Calculated properties

Formula  Space group  Functional  Bulk elastic modulus [GPa]
CrFePt2Ni4  Pmmm  PET-OMat-S (machine-learned potential)  160